At the HSE06 hybrid DFT level, lead(II) titanate (PbTiO3) [#63] shows a theoretical band gap with spin-orbit coupling of 3.04 eV, a density of 8.18 g/cm³ and an energy above competing phases of 39 meV/atom. In the lab, PbTiO3 (tetragonal perovskite, P4mm) shows a density of 7.97 g/cm³.

At the r2SCAN meta-GGA level, the AlZnON (320) surface [#33] shows a surface energy of 1.52 J/m2.

At the r²SCAN+rVV10 level, the ordered K0.5Na0.5SbSe2 (100) surface [#1] (remark: may be polar) shows a surface energy of 0.22 J/m2.

According to r²SCANh, BiAl6Ga4Sb7As2 [#1] has a volume of 27.8 Å³/atom.

According to HSE06 hybrid DFT, Ta2Sr3O8 [#15] has a volume of 15.3 Å³/atom.

According to Meep, on r²SCAN+rVV10, Lu3Pb2Li3Te8 [#166] has a wire-grid extinction ratio at 248 nm of 25.1 dB and a wire-grid transmittance at 248 nm of 45 %.

According to r2SCAN meta-GGA, CrB-type AlHf [#63] has a net magnetic moment of 0.00 μB/atom.

At the Boltzmann equation in the hybrid HSE06 level, Cs3NiO4 [#2] (temperature: 300) shows a mean width of the phonons, as a share of their frequency, at 300 K by the Boltzmann equation in HSE06 of 8.88 %.